Simulation summary

r²SCAN run on ZrFe [Pm-3m] finished: reflectance at 450 nm = 52 %, reflectance at 550 nm = 56 %, reflectance at 633 nm = 55 %, reflectance at 650 nm = 56 %
r²SCAN run on La4 S5 Y1 [I4/m] finished: reflectance at 450 nm = 25 %, reflectance at 550 nm = 30 %, reflectance at 633 nm = 65 %, reflectance at 650 nm = 69 %
r²SCAN run on Au4Sn2GeBi [I4/mmm] finished: reflectance at 450 nm = 84 %, reflectance at 550 nm = 82 %, reflectance at 633 nm = 80 %, reflectance at 650 nm = 80 %
r²SCAN run on Ca2 Cu3 Si4 Zn1 [P-4m2] finished: reflectance at 450 nm = 42 %, reflectance at 550 nm = 46 %, reflectance at 633 nm = 44 %, reflectance at 650 nm = 44 %
r²SCAN run on Pd9 Sc2 Te1 [P4/mmm] finished: reflectance at 450 nm = 62 %, reflectance at 550 nm = 55 %, reflectance at 633 nm = 54 %, reflectance at 650 nm = 53 %
r²SCAN run on CrB-type ThRh finished: reflectance at 450 nm = 51 %, reflectance at 550 nm = 54 %, reflectance at 633 nm = 55 %, reflectance at 650 nm = 55 %
r²SCAN run on Pt2 Sn1 Sr2 [C2/c] finished: reflectance at 450 nm = 46 %, reflectance at 550 nm = 51 %, reflectance at 633 nm = 53 %, reflectance at 650 nm = 54 %
r²SCAN run on Ca1 Hf1 Pt2 Ti1 [I-4m2] finished: reflectance at 450 nm = 37 %, reflectance at 550 nm = 45 %, reflectance at 633 nm = 44 %, reflectance at 650 nm = 44 %